Simulation summary

compound & space group & case & method & result \\
\hline
ordered In$_{0.8}$Ga$_{0.2}$Te & C2/m & - & PBEsol & minimum distance between any two atoms 2.980 angstrom \\
W & - & (110) film, about 13 Å thick, with Ag for the outermost W & PBEsol & ⟨d$_{NN}$⟩ 2.708 angstrom; distance between the outermost atomic planes 11.30 angstrom; separation between a replacement atom and the closest atom in the rest of the thin film 2.829 angstrom \\